Compound & Symmetry & Case & Functional & Remark & ²⁹Si A-tensor principal component of least magnitude [MHz] & Middle principal silicon-29 HFC value by magnitude [MHz] & ²⁹Si principal hyperfine coupling constant of largest magnitude [MHz] \\
\hline
alpha-quartz SiO2 & P3221 & Ga on Si's site next to interstitial K, charge +1, spin 1/2, about C1 symmetry, nucleus: Si with 4 O at 1.59 to 1.63 Å, 3.89 Å from the atom with the most spin & HSE06 & HSE06, which gave the structure, may spread the hole too far; the isotropic part lacks core polarization & 0.78 & 2.19 & 2.33 \\